Computed values

* Na$_{2}$ReI$_{4}$Br$_{2}$, 2D sheet: MACE-MPA-0 (machine-learned potential) (remark: doubtful: the cell and its end members may not have kept one structure) energy of mixing from Na2ReI6 and Na2ReBr6 as such sheets -1.863 meV/atom